Simulation summary

We ran r²SCAN on an O atom (bonded to 2 In and 1 Ga; 3.96 Å from the defect) at an O vacancy (charge +2; the missing O was bonded to 1 In, 1 Ga and 1 Zn; nearest metals Zn at 2.2 Å, Ga at 3.0 Å, Zn at 3.4 Å, In at 3.4 Å and Zn at 3.4 Å) in amorphous InGaZnO4 of low density (5.24 g/cm³) (remark: such values missed their lab check; a learned potential made the glass; the structure isn't a minimum in HSE06; includes a lasting rearrangement of the glass) and found that its C_Q(¹⁷O) is 5.18 MHz and its EFG asymmetry parameter η is 0.53.